Calculated properties

Q: What does HISS give for gallium vacancy near the heterointerface of pseudomorphic Al0.25Ga0.75N grown on GaN(0001) (6.1 Å into the Al0.25Ga0.75N from interface 2, the N face, (000-1), of GaN against Al0.25Ga0.75N, at a site bonded to 4 N) (remark: one site in one model; a metastable level in HSE06; the defect moves or rebonds away from this site; includes a wider rearrangement of the stack; not converged with the cell's size; the same calculation in HSE06 missed its lab check)?
A: The transition level above valence band of GaN (+3/+2) is 1.29 eV.

Task: estimate the TASK result for N_O near the Al2O3/GaN(0001) interface (1.1 Å into the amorphous Al2O3 from interface 2, the N face, (000-1), of GaN against Al2O3, at a site bonded to 3 Al) (remark: one site in one model; the same calculation in HSE06 missed its lab check).
Answer: transition level above valence band of GaN (0/-1) 1.35 eV

Task: estimate the DFT (r2SCAN) result for O on N's site with added H near the interface of Si3N4 on the polar faces of GaN (6.0 Å into the GaN from interface 2, the N face, (000-1), of GaN against Si3N4) (remark: one site in one model; one charge is only metastable; the same calculation in HSE06 missed its lab check).
Answer: transition level above valence band of GaN (+2/+1) 3.29 eV

Q: What does TASK give for a Ga vacancy with added 2 H near the interface of SiO2 on the polar faces of GaN (3.3 Å into the GaN from interface 1, the Ga face, (0001), of GaN against SiO2) (remark: one site in one model; one charge is only metastable; a broken-symmetry spin state; the same calculation in HSE06 missed its lab check)?
A: The transition level above valence band of GaN (+1/0) is -0.15 eV.

Task: estimate the HISS result for a Ga vacancy near the interface of HfO2 on GaN(0001) (0.9 Å into the GaN from interface 1, the Ga face, (0001), of GaN against HfO2, at a site bonded to 3 N + 1 O) (remark: one site in one model; the defect moves or rebonds away from this site; includes a wider rearrangement of the stack; not converged with the cell's size; the same calculation in HSE06 missed its lab check).
Answer: transition level above valence band of GaN (+4/+3) 1.32 eV, transition level above valence band of GaN (+3/+2) 2.33 eV, transition level above valence band of GaN (+2/+1) 1.78 eV and transition level above valence band of GaN (+1/-2) 2.34 eV

Task: estimate the TASK result for an Al vacancy near the interface of pseudomorphic Al0.5Ga0.5N on GaN(0001) (4.1 Å into the Al0.5Ga0.5N from interface 1, the Ga face, (0001), of GaN against Al0.5Ga0.5N, at a site bonded to 4 N) (remark: one site in one model; a metastable level in HSE06; a broken-symmetry spin state; the same calculation in HSE06 missed its lab check).
Answer: transition level above valence band of GaN (+1/0) 0.05 eV

Q: What does DFT (r2SCAN) give for an O vacancy with 2 N in place of 2 O beside it near the interface of Al2SiO5 on GaN(0001) (0.8 Å into the amorphous Al2SiO5 from interface 1, the Ga face, (0001), of GaN against Al2SiO5) (remark: one site in one model; a metastable level in HSE06; includes a wider rearrangement of the stack; its depth differs with its charge; the same calculation in HSE06 missed its lab check)?
A: The transition level above valence band of GaN (+1/0) is 0.06 eV.